1. BiGaO3 (space group R3c): r2SCANh calculated largest eigenvalue gap in the neighborhood of the Fermi level 4.330 eV, calculated energy of the lowest unoccupied state relative to the highest occupied state 4.330 eV